Task: estimate the GGA-PBEsol result for Ca$_2$AuO$_2$I (R$\bar{3}$m, No. 166) (+0.75% biaxial strain in the (10-10) plane).
Answer: cell volume per atom 21 Å^3/atom

Q: What does GGA-PBEsol give for Au$_6$In$_2$Ge (C2/m, No. 12)?
A: The cell volume per atom is 18 Å^3/atom.

Task: estimate the r2SCAN+rVV10 result for GeIn$_2$Te$_4$ (R$\bar{3}$m, No. 166).
Answer: cell volume per atom 30 Å^3/atom

Task: estimate the HISS result for YSn3 (Cmcm) (at 2 GPa).
Answer: cell volume per atom 26 Å^3/atom

Q: What does GGA-PBEsol give for CdZnSnSe4 (I-4)?
A: The cell volume per atom is 26 Å^3/atom.

Q: What does SevenNet-l3i5 (machine-learned potential) give for Sc5RhNi4 (P4/mmm)?
A: The cell volume per atom is 16 Å^3/atom.

Task: estimate the PET-MAD-S 1.6 (machine-learned potential) result for LuAlC (Cmcm, No. 63).
Answer: cell volume per atom 15 Å^3/atom

Task: estimate the GGA-PBEsol result for cubic Mn$_3$Ga (Fm$\bar{3}$m, No. 225) (at 3 GPa).
Answer: cell volume per atom 12 Å^3/atom